DFT results

tetragonal MgTaNi2 (P4/mmm, tetragonal), (110) facet, 6.5 Å thick film
functional: SG4
remark: doubtful: it includes the strain energy of another functional's geometry
surface energy: 1.9 J/m2